{"formula": "BaLaV2O6", "sg": "P4/mmm", "case": "(201) surface", "xc": "r2SCAN", "surface formation energy [J/m^2]": 1.23}